DFT results

| crystal | case | theory | remark | Bader charge of Cu (ground state) [e] | Bader charge of Cu (with the core hole, counting its charge) [e] |
|---|---|---|---|---|---|
| clean (111) surface of copper | surface Cu atom (bonded to 9 Cu, and to Ge of the adsorbate; level with the adsorbate-free surface's top heavy atom) beside intact adsorbed GeH2, surface concentration Γ = 1.14 nm⁻² | r2SCAN on r2SCAN+rVV10 geometries | at best metastable, as a reacted form is lower | -0.09 | 0.41 |